DFT results

When a Zr2Se(010) contact on ZrSe2(0001) is calculated with r2SCAN+rVV10 with HSE06 band edges (remark: this method failed a lab check: a barrier's change between two metals on one substrate), the Schottky barrier to the conduction band is 0.103 eV and the Schottky barrier to the valence band is 0.742 eV. When a LaTe(100) contact on PbClF(001) is calculated with r2SCAN+rVV10 with HSE06 band edges (remark: this method failed a lab check: a barrier's change between two metals on one substrate), the Schottky barrier to the conduction band is -0.152 eV and the Schottky barrier to the valence band is 4.44 eV. When a TmIn3(100) contact on rhombohedral CuAlO2(01-12) is calculated with r2SCAN+rVV10 with HSE06 band edges (remark: this method failed a lab check: a barrier's change between two metals on one substrate; 4f levels left out), the Schottky barrier to the conduction band is 1.17 eV and the Schottky barrier to the valence band is 2.32 eV. When Pd(001) bonded to SnO2(101) (rutile type) is calculated with r2SCAN+rVV10 with HSE06 band edges, the Schottky barrier to the conduction band is 0.299 eV. We ran r2SCAN+rVV10 with HSE06 band edges on Ir(001) bonded to LiNbO3(11−20) (lithium niobate type) and found that its Schottky barrier to the conduction band is 1.35 eV. When Au(111) bonded to Y2Si2O7(110) (thortveitite type) is calculated with r2SCAN+rVV10 with HSE06 band edges, the Schottky barrier to the conduction band is 3.51 eV. We ran r2SCAN with HSE06 band edges on the GaAs(110)–Eu interface (remark: this method failed a lab check: a barrier's change between two contacts on one III–V crystal; this method failed a lab check: a barrier's change between two nitrides or other such compounds on Si or Ge) and found that its Schottky barrier to the conduction band is 0.427 eV and its Schottky barrier to the valence band is 0.798 eV. When R3m NiS(02-21) on Pnma GeS(100) is calculated with r2SCAN+rVV10 with HSE06 band edges (remark: this method failed a lab check: a barrier's change between two metals on one substrate), the Schottky barrier to the conduction band is 0.969 eV and the Schottky barrier to the valence band is 0.719 eV. When Al on AlGaAs2(110) is calculated with r2SCAN with HSE06 band edges (remark: this method failed a lab check: a barrier's change between two contacts on one III–V crystal; this method failed a lab check: a barrier's change between two nitrides or other such compounds on Si or Ge), the Schottky barrier to the conduction band is 0.951 eV and the Schottky barrier to the valence band is 0.788 eV. When the Si(100)–Hf5Ge3 interface is calculated with r2SCAN with HSE06 band edges, the Schottky barrier to the conduction band is 0.269 eV and the Schottky barrier to the valence band is 0.850 eV. When an YZn(110) contact on cubic C(110), lattice match 4 is calculated with r2SCAN+rVV10 with HSE06 band edges (remark: this method failed a lab check: a barrier's change between two metals on one substrate), the Schottky barrier to the conduction band is 4.30 eV and the Schottky barrier to the valence band is 1.00 eV. When a CoSn2(110) contact on BaSiO3(001) is calculated with r2SCAN+rVV10 with HSE06 band edges (remark: this method failed a lab check: a barrier's change between two metals on one substrate), the Schottky barrier to the conduction band is 2.33 eV and the Schottky barrier to the valence band is 4.13 eV.